When C6H8Al2O4 (P-1) is calculated with rVV10, the effective mass of electrons is 0.83 m₀.
We ran r2SCAN+D3(BJ) on C16H4F6P2Se2 (P-1) (under 6 GPa) (remark: doubtful: the cell isn't fully relaxed) and found that its effective mass of electrons is 2.22 m₀.